Computed values

We ran hybrid DFT (HSE06) on P1 S2 Sc1 Se2 (P-1) and found that its calculated bandgap energy is 2.23 eV. We ran r²SCAN+U on Cu2 Ni1 O24 P6 Ti3 (P1) and found that its calculated bandgap energy is 1.10 eV.